First-principles data

| compound | space group | functional | largest lasting moment of a d shell in the paramagnet [μB] | largest instantaneous moment of a d shell [μB] |
|---|---|---|---|---|
| Fe2Ni2Tl | R-3m, rhombohedral | PBEsol+DMFT | 2.510 | 2.730 |
| LiZrPdAl | F-43m | PBEsol+DMFT | 0.025 | 0.826 |